## Cu3AuInSb (R3m)
DFT (LDA) results
remark: doubtful: it includes the strain energy of another functional's geometry
formation energy referenced to the F-43m phases of Cu4InSb and Au4InSb: -6.613 meV per atom

## CuAu3InSb (R3m)
DFT (r2SCAN) results
remark: doubtful: the cell and its end members may not have kept one structure
formation energy referenced to the F-43m phases of Cu4InSb and Au4InSb: -19.68 meV per atom